DFT results

crystal; symmetry; experimental value; functional; remark; result
SrSe2; I4/mcm; -; PBEsol; -; "Hill-averaged shear modulus GH 26.19 GPa; aggregate Young's modulus Y (VRH) 66.17 GPa; elastic tensor component C11 73.49 GPa; elastic tensor component C12 49.24 GPa; elastic tensor component C13 25.00 GPa"
In3ScO6; R3, No. 146; -; PBE; -; "Hill-averaged shear modulus GH 63.35 GPa; aggregate Young's modulus Y (VRH) 167.5 GPa; elastic tensor component C11 265.4 GPa; elastic tensor component C12 135.8 GPa; elastic tensor component C13 103.5 GPa"
ordered In0.25Ga0.75Te; P3m1, No. 156; -; PBE+D3(BJ); -; "Hill-averaged shear modulus GH 16.57 GPa; aggregate Young's modulus Y (VRH) 41.09 GPa; elastic tensor component C11 66.66 GPa; elastic tensor component C12 19.71 GPa; elastic tensor component C13 11.83 GPa"
InGaAlAs3; Cm, No. 8; -; PET-OMAD-S+D3(BJ) (machine-learned potential); -; "Hill-averaged shear modulus GH 30.73 GPa; aggregate Young's modulus Y (VRH) 79.83 GPa; ν_VRH 0.299; estimated Vickers hardness (empirical correlation) 4.640 GPa; speed of sound (longitudinal, polycrystalline) 4.588 km/s; shear sound speed (polycrystalline) 2.458 km/s"
CoPt; Pm-3m, No. 221; CoPt (phase not stated): Young's modulus 196.13 GPa (tempered after quenching, partly ordered); EAM (force field); doubtful: the cell is unstable against strain in DFT; "Hill-averaged shear modulus GH 40.95 GPa; aggregate Young's modulus Y (VRH) 116.1 GPa; elastic tensor component C11 245.7 GPa; elastic tensor component C12 226.7 GPa; elastic tensor component C44 95.86 GPa; ν_VRH 0.417"
GeSn5N8; I-4; -; r2SCAN; -; "Hill-averaged shear modulus GH 51.66 GPa; aggregate Young's modulus Y (VRH) 133.0 GPa; elastic tensor component C11 130.8 GPa; elastic tensor component C12 96.60 GPa; elastic tensor component C13 82.20 GPa"
Mg3SeTe2; C2/m; -; PET-MAD-S 1.6 (machine-learned potential); -; "Hill-averaged shear modulus GH 33.84 GPa; aggregate Young's modulus Y (VRH) 82.96 GPa; ν_VRH 0.226; speed of sound (longitudinal, polycrystalline) 4.542 km/s; shear sound speed (polycrystalline) 2.703 km/s; ΘD (elastic) 307.5 K"
ordered ScIn0.5Al0.5O3; R3, No. 146; -; MACE-MPA-0 (machine-learned potential); -; "Hill-averaged shear modulus GH 84.21 GPa; aggregate Young's modulus Y (VRH) 216.5 GPa; elastic tensor component C11 308.4 GPa; elastic tensor component C12 132.5 GPa; elastic tensor component C13 98.70 GPa; elastic tensor component C33 252.6 GPa"
Ge7SeTe6; R3, No. 146; -; PET-MAD-S 1.6 (machine-learned potential); -; "Hill-averaged shear modulus GH 23.19 GPa; aggregate Young's modulus Y (VRH) 55.37 GPa; elastic tensor component C11 81.94 GPa; elastic tensor component C12 15.71 GPa; elastic tensor component C13 20.66 GPa; elastic tensor component C33 27.80 GPa"
rocksalt TlCl; Fm-3m, No. 225; TlCl (Pm-3m): shear modulus 9.3 GPa, Young's modulus 24 GPa, Poisson's ratio 0.33; PET-MAD-S 1.6 (machine-learned potential); -; "Hill-averaged shear modulus GH 5.72 GPa; aggregate Young's modulus Y (VRH) 15.72 GPa; energy relative to the CsCl-type phase 9.16 meV per atom; ν_VRH 0.374"
ThOS; P4/nmm; -; SevenNet-l3i5 (machine-learned potential); -; "Hill-averaged shear modulus GH 55.85 GPa; aggregate Young's modulus Y (VRH) 146.1 GPa; elastic tensor component C11 217.5 GPa; elastic tensor component C12 87.96 GPa; elastic tensor component C13 90.02 GPa; elastic tensor component C33 177.7 GPa"
Al3PAs2; Cc, No. 9; -; PET-OMat-S (machine-learned potential); -; "Hill-averaged shear modulus GH 41.53 GPa; aggregate Young's modulus Y (VRH) 104.5 GPa; ω_max(Γ) of the simulation cell 408.6 cm-1; energy relative to the Imm2 ordering -0.558 meV per atom; ν_VRH 0.258; estimated Vickers hardness (empirical correlation) 6.271 GPa"
TiTa6; R-3, No. 148; -; PET-OMat-S (machine-learned potential); -; "Hill-averaged shear modulus GH 32.56 GPa; aggregate Young's modulus Y (VRH) 91.99 GPa; elastic tensor component C11 221.9 GPa; elastic tensor component C12 152.3 GPa; elastic tensor component C13 150.4 GPa; elastic tensor component C33 232.7 GPa"
Co3Pt2; C2/m; -; MACE-MPA-0 (machine-learned potential); -; "Hill-averaged shear modulus GH 101.7 GPa; aggregate Young's modulus Y (VRH) 266.5 GPa; ν_VRH 0.310; speed of sound (longitudinal, polycrystalline) 5.069 km/s; shear sound speed (polycrystalline) 2.658 km/s; ΘD (elastic) 375.7 K"
In4AuSb5; R3m, No. 160; -; PET-OMat-S (machine-learned potential); -; "Hill-averaged shear modulus GH 9.26 GPa; aggregate Young's modulus Y (VRH) 25.79 GPa; elastic tensor component C11 59.56 GPa; elastic tensor component C12 31.83 GPa; elastic tensor component C13 29.80 GPa; elastic tensor component C33 59.65 GPa"
DyFePd4; P-6m2, No. 187; -; PET-OMat-S (machine-learned potential); -; "Hill-averaged shear modulus GH 41.85 GPa; aggregate Young's modulus Y (VRH) 113.3 GPa; elastic tensor component C11 177.9 GPa; elastic tensor component C12 97.96 GPa; elastic tensor component C13 94.07 GPa; elastic tensor component C33 242.0 GPa"
ordered Sc0.5In0.25Al0.25N; P2/m, No. 10; -; MACE-MPA-0+D3(BJ) (machine-learned potential); -; "Hill-averaged shear modulus GH 136.9 GPa; aggregate Young's modulus Y (VRH) 342.1 GPa; ν_VRH 0.250; speed of sound (longitudinal, polycrystalline) 8.603 km/s; shear sound speed (polycrystalline) 4.969 km/s; ΘD (elastic) 743.6 K"
AlW6; Fmmm, No. 69; -; PET-OMAD-S (machine-learned potential); -; "Hill-averaged shear modulus GH 102.1 GPa; aggregate Young's modulus Y (VRH) 271.1 GPa"
ordered Ba0.5Ca0.5TiO3; I4mm, No. 107; -; rigid-ion Morse (force field); doubtful: it relaxed to a cell whose proportions differ from the given one's by over 8%; "Hill-averaged shear modulus GH 95.35 GPa; aggregate Young's modulus Y (VRH) 240.6 GPa; ν_VRH 0.262; speed of sound (longitudinal, polycrystalline) 7.656 km/s; shear sound speed (polycrystalline) 4.349 km/s; ΘD (elastic) 626.0 K"
In3Al3N5P; P3m1, No. 156; -; PET-OMAD-S (machine-learned potential); -; "Hill-averaged shear modulus GH 24.90 GPa; aggregate Young's modulus Y (VRH) 70.32 GPa; elastic tensor component C11 159.9 GPa; elastic tensor component C12 105.8 GPa; elastic tensor component C13 116.4 GPa; elastic tensor component C33 225.8 GPa"
Cs2NaYCl6; Fm-3m, No. 225; -; PET-OMat-S+D3(BJ) (machine-learned potential); -; "Hill-averaged shear modulus GH 10.87 GPa; aggregate Young's modulus Y (VRH) 27.66 GPa; elastic tensor component C11 40.62 GPa; elastic tensor component C12 10.02 GPa; elastic tensor component C44 8.63 GPa; ν_VRH 0.272"
MgMnS2; P-4m2; -; PBE; -; "Hill-averaged shear modulus GH 18.60 GPa; aggregate Young's modulus Y (VRH) 50.19 GPa; ω_max(Γ) of the simulation cell 338.4 cm-1; largest local spin magnetic moment μ_spin 3.935 μ_B; ν_VRH 0.349; speed of sound (longitudinal, polycrystalline) 5.439 km/s"
AuCu3-type YIn3; Pm-3m, No. 221; -; MACE-MPA-0 (machine-learned potential); -; "Hill-averaged shear modulus GH 31.88 GPa; aggregate Young's modulus Y (VRH) 80.05 GPa; elastic tensor component C11 88.89 GPa; elastic tensor component C12 37.41 GPa; elastic tensor component C44 36.77 GPa; ν_VRH 0.256"
BaLi2; P6/mmm, No. 191; -; PET-OMat-S (machine-learned potential); -; "Hill-averaged shear modulus GH 4.28 GPa; aggregate Young's modulus Y (VRH) 11.14 GPa; elastic tensor component C11 17.99 GPa; elastic tensor component C12 7.27 GPa; elastic tensor component C13 8.91 GPa; elastic tensor component C33 8.33 GPa"
C11Si; Cm, No. 8; -; PET-OMat-S (machine-learned potential); -; "Hill-averaged shear modulus GH 354.2 GPa; aggregate Young's modulus Y (VRH) 796.0 GPa"
wurtzite InP; -; InP (F-43m): shear modulus 33 GPa, Young's modulus 86 GPa; GFN1-xTB (tight binding); -; "Hill-averaged shear modulus GH 25.63 GPa; aggregate Young's modulus Y (VRH) 68.27 GPa; energy difference ΔE with respect to the zincblende phase 12.57 meV per atom"
ordered Rb0.5K0.5LaSe2; C2/m, No. 12; -; PET-OMat-S+D3(BJ) (machine-learned potential); -; "Hill-averaged shear modulus GH 20.07 GPa; aggregate Young's modulus Y (VRH) 50.42 GPa; ν_VRH 0.256; speed of sound (longitudinal, polycrystalline) 3.647 km/s; shear sound speed (polycrystalline) 2.088 km/s; ΘD (elastic) 216.7 K"
Co2NiCu; P-6m2; -; MACE-MPA-0 (machine-learned potential); -; "Hill-averaged shear modulus GH 79.37 GPa; aggregate Young's modulus Y (VRH) 208.7 GPa; elastic tensor component C11 317.1 GPa; elastic tensor component C12 162.0 GPa; elastic tensor component C13 96.37 GPa; elastic tensor component C33 346.8 GPa"
AgCo2Al3; P2/m, No. 10; -; PET-OMat-S (machine-learned potential); -; "Hill-averaged shear modulus GH 59.21 GPa; aggregate Young's modulus Y (VRH) 154.5 GPa; ν_VRH 0.305; speed of sound (longitudinal, polycrystalline) 5.794 km/s; shear sound speed (polycrystalline) 3.070 km/s; ΘD (elastic) 428.9 K"
Ti3Co3Ge2Si; P-6, No. 174; -; SevenNet-0 (machine-learned potential); -; "Hill-averaged shear modulus GH 49.05 GPa; aggregate Young's modulus Y (VRH) 134.2 GPa; elastic tensor component C11 215.2 GPa; elastic tensor component C12 130.2 GPa; elastic tensor component C13 152.2 GPa; elastic tensor component C33 241.7 GPa"
InAl2P2As; P3m1; -; PET-OMat-S (machine-learned potential); -; "Hill-averaged shear modulus GH 36.22 GPa; aggregate Young's modulus Y (VRH) 92.14 GPa; elastic tensor component C11 119.7 GPa; elastic tensor component C12 41.13 GPa; elastic tensor component C13 37.04 GPa; elastic tensor component C33 137.2 GPa"
GaAl2Sb2As; P3m1, No. 156; -; PBEsol; -; "Hill-averaged shear modulus GH 29.31 GPa; aggregate Young's modulus Y (VRH) 74.93 GPa; elastic tensor component C11 97.42 GPa; elastic tensor component C12 37.93 GPa; elastic tensor component C13 30.75 GPa; elastic tensor component C33 112.9 GPa"